| Crystal | Space group | Case | Method | Remark | Result |
|---|---|---|---|---|---|
| a-SiO2 on a-InGaZnO4 (model 2) | - | Zn atom (bonded to 1 N at 1.93 Å and 3 O at 1.99 to 2.18 Å; bonded to the added N; 2.1 Å into the amorphous InGaZnO4 from the interface) at N on O's site with added H (charge 0; 0.6 Å into the amorphous InGaZnO4 from the interface) in a stack | HSE06 ΔSCF | atoms' shifts narrowly missed their lab check; one small model of the interface | ΔE_B(Zn 2p) relative to the same atom in the defect-free system 0.00 eV |
| gaseous SnCl3(NEtMe) | - | name: trichloro(ethylmethylamido)tin | binary-encounter-Bethe (BEB) theory on Hartree-Fock orbitals with an ωB97M-V threshold | not checked against measurements | total electron ionization cross section at 10 eV 0.165 Å²; total electron ionization cross section at 12 eV 0.473 Å²; total electron ionization cross section at 15 eV 2.22 Å²; total electron ionization cross section at 20 eV 7.24 Å²; total electron ionization cross section at 30 eV 14.5 Å²; total electron ionization cross section at 50 eV 20.6 Å² |
| La3Pd4Si4 (lanthanum palladium silicide) | Immm, No. 71 | r2SCAN structure, axes a < b < c | r²SCAN with spin–orbit coupling + Boltzmann transport with a constant mean free path | the same calculation in r2SCAN missed its lab check; so anisotropic that a polycrystal's value can lie far from the mean | apparent Hall density at T = 295 K based on the magnitude of the average R_H 4.73 ×10²² cm⁻³; Hall mobility at 295 K divided by the mean free path in nm 0.773 cm2/V·s |
| aqueous equilibrium C4H4O5²⁻ ⇌ C4H3O5³⁻ + H⁺ | - | ligand, in any protonation state: L-malate | ωB97M-V/SMD//B3LYP-D4 with 12 explicit outer waters | the method's mean absolute error on like measurements is 1.1 log units | ionisation constant pKa at 25 °C 15.4; standard-state reaction Gibbs free energy (25 °C) 87.9 kJ/mol |
| MoOCl4 adsorbed on bare Co(0001) | - | coverage 1.19 per nm², intact | rev-vdW-DF2 | the same calculation in r2SCAN+rVV10 missed its lab check; at best metastable, as a reacted form is lower in r2SCAN+rVV10 | E_ads (negative for stable adsorption) -3.59 eV |
| formation of AlI* and acac* from Al(acac)I* on the Al/Co-terminated (110) face of CoAl | - | acac: acetylacetonate | RPBE//rev-vdW-DF2 | this method puts whole depositions too far uphill; a pose with a barely broken bond is lower | ΔE_rxn (species adsorbed separately) 1.27 eV |
| splitting of Ru(C2H5)F4* into RuF4* and C2H5* on the RuAl(100) surface with aluminum as the outermost layer | - | - | RPBE//rev-vdW-DF2 | this method puts whole depositions too far uphill | ΔE_rxn (species adsorbed separately) -0.17 eV |
| LaTe2 (lanthanum telluride) | Pma2, No. 28 | r2SCAN structure, axes b < a < c | r²SCAN with spin–orbit coupling + Boltzmann transport with a constant mean free path | not checked against measurements; without dispersion, so weakly bound layers or chains may lie too far apart; its Fermi surface is small, so slight doping could change this greatly | transverse orbital magnetoresistance ratio averaged over three axes for field times mean free path of 100 T nm 7.2 %; transverse orbital magnetoresistance ratio averaged over three axes for field times mean free path of 1000 T nm 180 %; longitudinal orbital MR (three-axis average, field × mean free path = 100 T nm) 0.31 %; longitudinal orbital MR (three-axis average, field × mean free path = 1000 T nm) 3.5 % |
| Si22C22O33H66 supercell representing low-k OSG (SiCOH) with one terminal methyl per Si | - | one Ne atom, at one cell's lowest site, centred 2.6 Å from the nearest atom of the undisturbed glass, closest contact Ne to H 2.62 Å | r²SCAN+rVV10 | not checked against measurements; the glass is a bond-switching model | solution energy (relative to the free gas, negative if bound) -0.13 eV; zero-point energy correction to the solution energy 0.01 eV |
| the gas-phase dissociative electron attachment e⁻ + GaCl(OH2) → Ga(OH2)⁻ (as loosely held pieces) + Cl | - | - | PBE0-D3(BJ)//ωB97X-D3(BJ) | not checked against measurements | 0 K thermochemical limit for the reaction 4.29 eV |
| bond-breaking step that turns adsorbed SiHCl into adsorbed SiCl plus hydrogen adatom on Ni/Si-terminated NiSi(111) | - | - | optB88-vdW//rev-vdW-DF2 | the same calculation in rev-vdW-DF2 missed its lab check; the saddle is mainly another motion than the bond's breaking | E_TS − E_IS, with the adsorbed reactant as initial state 0.32 eV |
| anatase TiO2 with 1 Te for Ti in 16 formula units | - | stress-free, space group P-4m2, the ideal anatase cell's axes a ≤ b | LDA | the same calculation in r2SCAN+rVV10 missed its lab check; functionals give different space groups | soft phonon frequency for polarization along a 235 cm^-1; b-axis soft-mode frequency 235 cm^-1; soft-mode frequency ω_s in the c direction 333 cm^-1 |